Computed values

## aqueous [Ir(C2H8N2)(H2O)4]³⁺, octahedral, singlet, ligand bound by 2 amine N; ligand, in any protonation state: ethylenediamine
ωB97M-V/SMD//B3LYP-D4 with no outer waters results
intrinsic atomic orbital charge on Ir: 1.27 e
intrinsic atomic orbital charge on the ethylenediamine ligand: 0.78 e
mean intrinsic atomic orbital charge per water ligand: 0.24 e
intrinsic atomic orbital charge on the most positive H: 0.455 e